DFT results

ordered Mo2CSi0.5Ge0.5 (P-6m2)
functional: TM
density of states within about 0.2 eV of the Fermi level: 0.565 states/eV per atom

BaSrHfNbO6 (F-43m)
functional: DFT-HSE06
density of states within about 0.2 eV of the Fermi level: 0.203 states/eV per atom

Hf2VAu (P4/mmm)
functional: mBEEF
remark: doubtful: the average over energy may be far from the value at the Fermi level itself, and can even change the other way
density of states within about 0.2 eV of the Fermi level: 0.985 states/eV per atom

TiTaCr4 (F-43m), -1% biaxial strain parallel to (110)
functional: DFT-PBEsol
density of states within about 0.2 eV of the Fermi level: 0.631 states/eV per atom
energy relative to the unstrained cell: 3.056 meV/atom
mean in-plane stress, positive in tension: -3.727 GPa

NiIn2 (Fm-3m)
functional: r2SCAN-L
density of states within about 0.2 eV of the Fermi level: 0.462 states/eV per atom
mean Fermi velocity: 9.456 10⁵ m/s

Ba2Hg (I4/mmm)
functional: HISS
density of states within about 0.2 eV of the Fermi level: 0.916 states/eV per atom
mean Fermi velocity: 4.597 10⁵ m/s

LaCuAl3 (I4mm)
functional: DFT-PBEsol
density of states within about 0.2 eV of the Fermi level: 0.274 states/eV per atom

TaNbCu3Al3 (P4mm)
functional: AM05
density of states within about 0.2 eV of the Fermi level: 0.509 states/eV per atom